crystal	symmetry	functional	remark	K/G	longitudinal wave speed c_L [km/s]	transverse acoustic velocity [km/s]	average speed of sound [km/s]	Debye temperature [K]	lower limit of lattice thermal conductivity [W/m-K]
In2La3Y	Pmc21	DFT (r2SCAN)	metallic, and in good metals electrons carry most of the heat	2.11	3.30	1.78	1.99	187	0.38
GaNb2V3	R-3m	DFT (r2SCAN)	metallic, and in good metals electrons carry most of the heat	2.68	6.08	3.04	3.41	411	1.1